Simulation summary

At the DFT (r2SCAN) level, GeIKO6 (P312) shows a volume of 14.7 Å³ per atom.

According to hybrid DFT (HSE06), LiGaN (P-3m1) has a volume of 10.6 Å³ per atom.

At the r2SCAN+rVV10 level, Cs2GeSTe2 (C2/m) shows a volume of 41.0 Å³ per atom.

According to DFT (r2SCAN), BaO3Po (Imma) has a volume of 17.0 Å³ per atom.